DFT results

r2SCAN gives a (100)-oriented γ''-Ni3Nb surface [I4/mmm] (3.6 Å thin film) a work function of 4.53 eV.
r2SCAN gives Na4SeS5 [Cm] a formation enthalpy of -0.81 eV per atom.
PBEsol predicts that a (100)-oriented CoNiB2 surface [Pmn21] (5.9 Å thin film) has a surface energy γ of 3.17 J/m^2.
SCAN predicts that a neutral Si vacancy (next to 1 C) in Si7C [P-43m] (32-atom cell, Si-rich) (remark: doubtful: it includes the strain energy of another functional's geometry) has a ΔE_f of 2.71 eV.